DFT results

| Formula | Symmetry | Case | Method | Remark | Result |
|---|---|---|---|---|---|
| Cd₅SeTe₄ | Imm2 | - | Stillinger-Weber (force field) | - | lowest optical phonon at the zone centre (negative if imaginary) 46.72 cm⁻¹ |
| Ba₂OTe | P4/nmm | +3% shear strain between [001] and [100] | GGA-PBEsol | - | lowest optical phonon at the zone centre (negative if imaginary) 34.63 cm⁻¹; mean electronic relative permittivity 5.534; long-wavelength refractive index (mean over directions) 2.353 |
| ZrSn₂S₄Se₂ | P3m1 | at 4 GPa | r²SCAN+D3(BJ) | - | lowest optical phonon at the zone centre (negative if imaginary) 33.26 cm⁻¹ |
| Cr₂Co intermetallic | Fd-3m | - | PET-MAD-S 1.6 (machine-learned potential) | - | lowest optical phonon at the zone centre (negative if imaginary) 144.4 cm⁻¹ |
| CoRh2Ir | I-4m2 | - | r²SCAN | - | lowest optical phonon at the zone centre (negative if imaginary) 167.5 cm⁻¹ |
| BaCaCdSe3 | Cmcm | - | SevenNet-l3i5 (machine-learned potential) | - | lowest optical phonon at the zone centre (negative if imaginary) 23.05 cm⁻¹ |
| strontium magnesium telluride SrMgTe₂ | R-3m | - | MACE-MPA-0 (machine-learned potential) | - | lowest optical phonon at the zone centre (negative if imaginary) 74.28 cm⁻¹ |
| V3Mo | Immm | - | PET-OMAD-S (machine-learned potential) | - | lowest optical phonon at the zone centre (negative if imaginary) 189.0 cm⁻¹ |
| WGeSi | C2/m | - | SevenNet-l3i5 (machine-learned potential) | - | lowest optical phonon at the zone centre (negative if imaginary) 102.1 cm⁻¹ |
| HfTiZrPd intermetallic | P4mm | - | GGA-PBEsol | - | lowest optical phonon at the zone centre (negative if imaginary) 104.4 cm⁻¹; resistivity from phonons at 300 K (in the basal plane) 33.70 μΩ cm; resistivity from phonons at 300 K (along c) 47.44 μΩ cm; electron-phonon coupling constant λ 0.510; electrons' mean free path at 300 K 3.420 nm |
| TaSnSe2 | P-6m2 | -2.25% uniaxial strain along [1-100] | r²SCAN | - | lowest optical phonon at the zone centre (negative if imaginary) 32.07 cm⁻¹ |
| CaAg2GeS4 | I222 | +0.75% uniaxial strain along [100] | r²SCAN | - | lowest optical phonon at the zone centre (negative if imaginary) 51.62 cm⁻¹ |
| Pt₅ZnAl₂ intermetallic | Cmmm | - | GGA-PBEsol | - | lowest optical phonon at the zone centre (negative if imaginary) 40.53 cm⁻¹; electron-phonon coupling constant λ 0.163; electrons' mean free path at 300 K 18.48 nm |
| Ni₂CuIn₃ intermetallic | P-3m1 | - | GGA-PBEsol | - | lowest optical phonon at the zone centre (negative if imaginary) 73.04 cm⁻¹ |
| HfWS₂Te₂ | P3m1 | - | r²SCAN+rVV10 | - | lowest optical phonon at the zone centre (negative if imaginary) 19.94 cm⁻¹ |
| Rb2AcYSe4 | P2/m | - | GGA-PBEsol | - | lowest optical phonon at the zone centre (negative if imaginary) 52.77 cm⁻¹; mean electronic relative permittivity 5.340; long-wavelength refractive index (mean over directions) 2.311 |
| lead ruthenium oxide PbRu₂O₆ | P-31m | on the lattice of PbMn2O6 | SevenNet-l3i5 (machine-learned potential) | - | lowest optical phonon at the zone centre (negative if imaginary) -66.68 cm⁻¹ |
| cadmium hafnium oxide Cd₂HfO₄ | C2/m | +2.25% biaxial strain in the (001) plane, other dimensions held | HSE06 | - | lowest optical phonon at the zone centre (negative if imaginary) 61.77 cm⁻¹ |
| alpha-titanium | P6₃/mmc | +1.2% biaxial strain in the (10-10) plane | PET-MAD-S 1.6 (machine-learned potential) | - | lowest optical phonon at the zone centre (negative if imaginary) 114.0 cm⁻¹ |
| FeGaPb | F-43m | - | HSEsol | not the ground state | lowest optical phonon at the zone centre (negative if imaginary) -188.3 cm⁻¹ |
| MoCu₃Zn₂ intermetallic | P4/mmm | - | GGA-PBEsol | - | lowest optical phonon at the zone centre (negative if imaginary) 91.32 cm⁻¹; resistivity from phonons at 300 K (in the basal plane) 8.750 μΩ cm; resistivity from phonons at 300 K (along c) 17.38 μΩ cm; electron-phonon coupling constant λ 0.487; electrons' mean free path at 300 K 9.825 nm |
| MgGa₂Se₃Te | P1 | +0.75% uniaxial strain along [010] | GGA-PBEsol | - | lowest optical phonon at the zone centre (negative if imaginary) 65.39 cm⁻¹; mean electronic relative permittivity 7.471; long-wavelength refractive index (mean over directions) 2.733 |
| SrIn₅ intermetallic | P6/mmm | +3.38% shear strain between [11-20] and [0001] | GGA-PBEsol | - | lowest optical phonon at the zone centre (negative if imaginary) 34.67 cm⁻¹ |
| OsPt₂ intermetallic | P-3m1 | - | BEEF-vdW | - | lowest optical phonon at the zone centre (negative if imaginary) 74.57 cm⁻¹ |